DFT results

formula, space group, system, theory, "molecular H2 adsorption energy (DFT, r2SCAN) [eV]"
BaCo3O6, Cmcm, (001)-oriented surface, r2SCAN meta-GGA, -0.22
K2SrSnO4, I-4, (100) surface, r2SCAN meta-GGA, -0.18